DFT results

At the r²SCAN level, the (1 1 0) surface plane of MnFe2IrB2 [I41md] shows a work function of 4.96 eV.
According to r²SCAN, the (1 0 3) surface plane of BiZr2O2 [I4/mmm] has a work function of 3.52 eV.
According to r²SCAN, the (11-20) surface plane of Sc3Co4Pd2In3 [P-3m1] has a work function of 4.13 eV.
According to r²SCAN, the (3 1 -1) surface plane of Ce6Fe2Ga [C2/m] has a work function of 3.00 eV.